First-principles data

With r²SCAN, we obtain for monoclinic MoNi2Pt6 (space group #12) an average Bader charge of Mo of 1.21 e, an average Bader charge of Ni of 0.27 e and an average Bader charge of Pt of -0.29 e.
Calculations on monoclinic BaPdZrSe3 (space group #11) with r2SCAN+rVV10 yield an average Bader charge of Ba of 1.41 e, an average Bader charge of Pd of -0.23 e, an average Bader charge of Zr of 1.96 e and an average Bader charge of Se of -1.05 e.
Calculations on Ba3Ta2N5F2 (space group I4/mmm) with r²SCAN yield an average Bader charge of Ba of 1.51 e, an average Bader charge of Ta of 2.56 e, an average Bader charge of N of -1.58 e and an average Bader charge of F of -0.88 e.
With r2SCAN+rVV10, we obtain for monoclinic RePO3Cl6 (space group #14) an average Bader charge of Re of 2.70 e, an average Bader charge of P of 3.25 e, an average Bader charge of O of -0.95 e and an average Bader charge of Cl of -0.52 e.
Calculations on tetragonal ScTi2TaC4 (space group #139) with r²SCAN yield an average Bader charge of Sc of 1.69 e, an average Bader charge of Ti of 1.80 e, an average Bader charge of Ta of 2.10 e and an average Bader charge of C of -1.85 e.
Calculations on orthorhombic Sr2Ni3N2 (space group #64) with r²SCAN yield an average Bader charge of Sr of 1.40 e, an average Bader charge of Ni of 0.04 e and an average Bader charge of N of -1.46 e.
With r²SCAN, we obtain for Zn4InGa (space group F-43m) an average Bader charge of Zn of -0.03 e, an average Bader charge of In of 0.18 e and an average Bader charge of Ga of -0.05 e.
Calculations on karrooite (MgTi2O5) (space group Cmcm) with r²SCAN yield an average Bader charge of Mg of 1.77 e, an average Bader charge of Ti of 2.34 e and an average Bader charge of O of -1.29 e.
With r²SCAN, we obtain for orthorhombic TiTa6Nb (space group #38) an average Bader charge of Ti of 0.95 e, an average Bader charge of Ta of -0.16 e and an average Bader charge of Nb of -0.01 e.
With r²SCAN, we obtain for monoclinic BaAl2Si2O8 (space group #14) an average Bader charge of Ba of 1.70 e, an average Bader charge of Al of 2.58 e, an average Bader charge of Si of 3.33 e and an average Bader charge of O of -1.69 e.
With r2SCAN+rVV10, we obtain for monoclinic C8H7BrO (space group #9) an average Bader charge of C of 0.09 e, an average Bader charge of H of 0.07 e, an average Bader charge of O of -1.20 e and an average Bader charge of Br of -0.05 e.
Calculations on monoclinic La4Rh2Pd5 (space group #10) with r²SCAN yield an average Bader charge of La of 1.48 e, an average Bader charge of Rh of -1.00 e and an average Bader charge of Pd of -0.79 e.